Calculated properties

crystal, symmetry, system, method, conduction-band effective mass [mₑ]
AlB3N3P, No. 44, -, DFT-LDA, 0.54
La2GaAlO6, No. 12, (001) plane strained biaxially by +0.5%, DFT-LDA, 0.67